First-principles data

Within HSE06+D3, a 2D slab of HfZrS4 [#15] (1L) is found to have a conduction band minimum below the vacuum level of 5.01 eV.
The (001) surface of GeO2 [C2/m] (19.6 Å film) was studied in HSE06, where its conduction band minimum below the vacuum level equals 5.13 eV.